Computed values

FeSnPb (Ima2, No. 46), spins ferromagnetic
functional: DFT-r2SCAN
magnetic moment: 0.90 μB/atom

ordered TaMoS3.5Te0.5 (P3m1, No. 156)
functional: HSE06+D3(BJ)
calculated band gap: 0.00 eV

ordered Hf0.5Ti0.5CrN (Pm, No. 6), +2.25% shear strain between [100] and [010]
functional: DFT-HSE06
remark: doubtful
magnetic moment: 0.34 μB/atom

Ca3PdGa3Ge2 (P-62m, No. 189), +1% biaxial strain in the (0001) plane
functional: vdW-DF-cx
density of states within about 0.2 eV of the Fermi level: 0.317 states/eV per atom